Computed values

TiO2 in P3221, +0.8% biaxial strain in the (0001) plane
functional: PET-OMAD-S (machine-learned potential)
remark: without LO-TO splitting
top zone-centre optical mode: 962 cm^-1
expt.: unstrained TiO2 (rutile, P42/mnm): highest zone-centre phonon = 826 cm⁻¹ (B2g, highest Raman-active mode)

tetragonal Nb2CN in P4/mmm, No. 123
functional: PET-OMat-S (machine-learned potential)
volume per atom: 11.3 Å^3/atom